Computed values

We ran PET-OMAD-S (machine-learned potential) on a (100) slab of Ca4Sb2N in I4/mmm (thickness t = 4.7 Å) and found that its surface energy per unit area is 0.68 J m⁻².

When a (100) slab of La3Co in Pnma (thickness t = 3.5 Å) is calculated with SOGGA (remark: doubtful: it includes the strain energy of another functional's geometry), the surface energy per unit area is 1.14 J m⁻².

We ran optB88-vdW on a (010) slab of Ti2VSi2Ge in Cmmm (thickness t = 4.3 Å) (remark: doubtful: it includes the strain energy of another functional's geometry) and found that its surface energy per unit area is 1.20 J m⁻².

We ran DFT (LDA) on the (11-20) surface of PtNi2Si4 in R-3m (7.3 Å film) (remark: doubtful: it includes the strain energy of another functional's geometry) and found that its surface energy per unit area is 2.00 J m⁻².